First-principles data

Zr2Ta2WC5 (Cm), Hf substituting for Zr (site 2 of 2), 1 in 6 by HSE06 → electronic density of states near the Fermi level (within about 0.4 eV) 0.229 states/eV per atom